We ran r²SCAN+U on Al₉CrO₁₈B₂ (P1) and found that its slope of E_g versus pressure is 24.0 meV/GPa, its calculated band-gap deformation potential dE_g/d ln V is -4.10 eV, its calculated dE_g^dir/d ln V is -4.09 eV, its logarithmic volume derivative of the magnetic moment is 0.10 and its hydrostatic bulk modulus is 171 GPa.